First-principles data

* bare α-quartz SiO2(0001), closed by siloxane bridges, surface O atom (bonded to 2 Si; 0.1 Å below the surface's top heavy atom; one of 21 alike): r2SCAN+rVV10 minimum O–Si bond length 1.60 angstrom, largest bond length d(O–Si) 1.61 angstrom
* self-trapped holes (a peroxide at charge +2) in amorphous In-Ga oxide (In:Ga = 1:1), on atoms within a few Å of an O site at the top of the valence band, originally bonded to Ga at 1.82 Å, Ga at 1.88 Å, In at 2.26 Å, Fermi level at the conduction band minimum, against the perfect film: r²SCAN (remark: a learned potential made the glass; not checked against measurements, and a related check on crystals missed; one site in one model) defect formation energy E^f[X^q] for q = +2 3.37 eV
* tellurium–barium neutral-atom pair in isolation, lowest electronic state found, head-on collision, by centre-of-mass energy: scalar-relativistic ωB97M-V (remark: not checked against measurements) distance of closest approach r$_{0}$ at E = 1000 eV 0.750 angstrom, distance of closest approach r$_{0}$ at E = 3000 eV 0.537 angstrom
* non-crystalline In-Ga oxide of metal composition In:Ga = 1:5, Ga atom (neighbours O at 1.95, 1.96, 1.98 and 1.99 Å; H at 1.72 Å; nearest metal Ga at 3.00 Å; 1.72 Å from the defect) at an O vacancy holding one H (charge +1; as H on metal; the missing O was bonded to 3 Ga; nearest metals Ga at 1.9 Å, Ga at 2.1 Å, Ga at 2.3 Å, In at 3.0 Å and Ga at 3.4 Å): r²SCAN (remark: not checked against measurements; a learned potential made the glass; without the cell's charged background, about 0.2 eV higher per unit of positive charge; with the core hole its sign may differ) initial-state gallium 1s core-electron binding energy minus its mean value in the film without defects 0.72 eV, initial-state contribution to the Ga 1s binding energy shift, referenced to the same atom with no defect present 0.37 eV
* TiI4 + HCOOH → Ti(HCOO)I3 + HI protolysis transition state in the gas phase, reaction path with spin multiplicity 1: ωB97X-D3(BJ) imaginary frequency magnitude 234 cm-1, sum of Hirshfeld charges on the atoms of the first reactant 0.05 e
* Σ67 (337)[1-10] symmetric tilt grain boundary in fcc Al: r2SCAN + Landauer transport (remark: this method missed its lab check; a lower structure may exist) specific resistance 0.329 fΩ m², average electron reflection coefficient 32.0 %, area-normalized Landauer conductance 0.9702 ×10¹⁵ S/m²
* gaseous GaCl2(NH2), name: amidodichlorogallium: B2GP-PLYP-D3(BJ)//ωB97X-D3(BJ) (remark: not checked against measurements) AIE 9.78 eV, adiabatic electron affinity EA_ad 1.10 eV, vertical electron detachment energy of the anion 2.65 eV
* Si(100)(2×1)-H (one H atop each dimer atom) with 6.8 Br per nm² substituted for H, 1.18 nm² cell: RPBE//r2SCAN+rVV10 (remark: r2SCAN+rVV10 missed its lab check on level shifts) vacuum level offset between the modified and unmodified surfaces (modified minus unmodified), referenced to the bulk-like region of the slab 0.73 eV
* monoclinic gallia, C interstitial defect, net spin 0 μB at charge +4 and 1 μB at charge +3: HISS (remark: one charge is never the lowest (negative U); the host also self-traps holes; such barriers missed their lab check, and real ones can be far lower) classical barrier to hole trapping by the defect in charge state +3, from configuration-coordinate curves 0.11 eV
* atomic F adsorbed on bare Cu2O(111), coverage 0.81 per nm²: r2SCAN+rVV10 (remark: the gap nearly closes, so it's sensitive to the cell and method; distant slab atoms move, so it may depend on the cell's size; the surface is metastable, as it has a lower form) surface preparation energy (distortion to the adsorption geometry) 0.29 eV, ΔE$_{int}$ of the deformed adsorbate and slab -4.36 eV, nonlocal vdW term of the adsorption energy -0.07 eV, change in vibrational zero-point energy (ZPE) due to adsorption 0.05 eV, highest harmonic ν̃ of the adsorbate 572 cm-1
* hydroxylated m-ZrO$_{2}$($\bar{1}$11) with 4.5 bridging OH/nm², reaction O-H* + Hf(NMe2)4 → O-Hf(NMe2)3* + HNMe2 (Hf(NMe2)4 = tetrakis(dimethylamido)hafnium) at a full inhibitor layer of butanethiol (bound by BuSH + OH* → C4H9S* + H2O; 3.0 per nm²), less one molecule per cell,, 1.33 nm² cell: rev-vdW-DF2//r2SCAN+rVV10 (remark: not checked against measurements) reaction energy with the products still adsorbed, referenced to the separated reactants -0.77 eV
* interstitial hydrogen in low-density amorphous InGaZnO$_{4}$ (5.24 g/cm³), mean over sites: HISS + transition-state theory with r2SCAN prefactors (remark: a learned potential made the glass; not checked against measurements; in r2SCAN it would probably ionise first at some sites; a larger cell would probably lower r2SCAN's barrier at some sites) log10 hopping rate [s⁻¹], metal-bound H to OH, lowest-E$_{a}$ hop, charge state -1, 100 °C -3.8, log10 hopping rate [s⁻¹], metal-bound H to OH, lowest-E$_{a}$ hop, charge state -1, 250 °C 1.1, log10 hopping rate [s⁻¹], metal-bound H to OH, lowest-E$_{a}$ hop, charge state -1, 400 °C 3.8